{"compound": "GdPtAs", "space_group": "P6_3/mmc, hexagonal", "method": "DFT-r2SCAN", "site moments (Pt) [μB]": -0.05, "site moments (As) [μB]": -0.04}
{"compound": "baddeleyite-type HfO2", "system": "N substituting for O (N_O)", "method": "PBE0", "metastable transition level above valence band (+4/+3) [eV]": 1.70, "metastable transition level above valence band (+3/+2) [eV]": 1.58, "metastable transition level above valence band (+2/+1) [eV]": 2.20, "metastable transition level above valence band (+1/0) [eV]": 2.12, "metastable transition level above valence band (0/-1) [eV]": 1.98}
{"compound": "Sc2Se2S", "space_group": "C2/m", "system": "N on S's site", "method": "r²SCAN with HSE06 band edges", "transition level above valence band (0/-1) [eV]": 0.01, "transition level below conduction band (0/-1) [eV]": 1.52}
{"compound": "LaPt2B2C(001) surface", "space_group": "I4/mmm, tetragonal", "system": "terminated by half a layer of Pt, with B beneath", "method": "DFT-r2SCAN", "outer atoms move out from slab middle (Pt) [Å]": -0.19}